TiNiC2 (P4/nmm) by HSE06 hybrid DFT → lowest optical phonon at the zone centre (negative if imaginary) -79.45 cm⁻¹
MoMn₃Pd₁₂ (P4/mmm, no. 123), at 1.5 GPa by GGA-PBEsol → net magnetic moment 0.8 μB per atom